wurtzite GaN (P6_3mc), Cd-on-Ga substitution (Cd_Ga), charge 0, spin 1/2, about Cs symmetry, nucleus: Ga with 4 N at 1.93 to 1.94 Å, 1.94 Å from the atom with the most spin, mean of 2 alike
functional: r2SCAN on HSE06 geometries
e²qQ/h for ⁶⁹Ga: 8.74 MHz
local spin population from Voronoi analysis: -0.004 electrons